Computed values

compound  system  theory  remark  result
reactant complex (RC) of the silylation Ta(CH$_{3}$)$_{3}$Cl$_{2}$(g) + Si$_{2}$H$_{6}$(g) → Ta(SiH$_{3}$)(CH$_{3}$)$_{2}$Cl$_{2}$(g) + SiH$_{3}$CH$_{3}$(g)  total electron spin 0  ωB97X-D3(BJ)  -  r(Ta–C) of the scissile bond 2.14 angstrom; Mayer bond order for the tantalum–carbon bond that undergoes cleavage in the reaction 1.11; scissile Si–Si bond distance 2.33 angstrom; MBO(Si–Si), bond broken by the reaction 0.94; Ta–Si separation for the bond created by the reaction 4.24 angstrom; Mayer bond order of the new Ta–Si bond made by the reaction 0.04
gaseous Zr(OMe)4(PH3)  name: tetramethoxo(phosphine)zirconium  G0W0@ωB97X-D3(BJ)//ωB97X-D3(BJ)  not checked against measurements  vertical ionization energy from occupied level 1 (counted from the HOMO, degenerate levels as one) 9.5 eV; vertical ionization energy from occupied level 2 (counted from the HOMO, degenerate levels as one) 9.7 eV; vertical ionization energy from occupied level 3 (counted from the HOMO, degenerate levels as one) 10.3 eV; vertical ionization energy from occupied level 4 (counted from the HOMO, degenerate levels as one) 10.9 eV; vertical ionization energy from occupied level 5 (counted from the HOMO, degenerate levels as one) 11.3 eV; vertical ionization energy from occupied level 6 (counted from the HOMO, degenerate levels as one) 14.0 eV
interstitial F at the coincidence interface of NiAl(110) with N-terminated wurtzite AlN(000-1)  most stable site, one solute atom per 0.93 nm², matched at 8:11 surface cells, rotated by 12.4°, AlN strained by 3.7% and -2.7%  DFT (r2SCAN)  an idealized interface, with no sites tried inside the AlN  shortest F-Al distance from the solute 1.83 angstrom; shortest F-N distance from the solute 2.50 angstrom; QTAIM charge of the F solute -1.00 e; Voronoi volume of the F solute 14.4 Å³
migration of atomic fluorine out toward the stepped (211) face of rhodium  θ_F = 1.4 nm⁻², IS: lowest subsurface minimum at depth ≤ 2.15 Å, FS: lowest on-surface minimum  BEEF-vdW on rescaled rev-vdW-DF2 geometries  not checked against measurements; a host atom moved far off its site; the saddle leads to a state with a displaced host atom  zero-point-exclusive overall barrier height 0.00 eV